Simulation summary

When tin substituting for magnesium in MgO (Fm-3m) (total spin moment of 0 μB in the +2 charge state and 1 μB in the +1 charge state) is calculated with HISS (remark: one charge is never the lowest (negative U); such barriers missed their lab check, and real ones can be far lower), the electron capture barrier from Marcus theory (initial charge state +2) is 0.03 eV, the classical hole capture barrier at charge +1 from the configuration coordinate diagram is 2.30 eV and the Eb (Marcus), hole capture, q = +1 is 2.04 eV.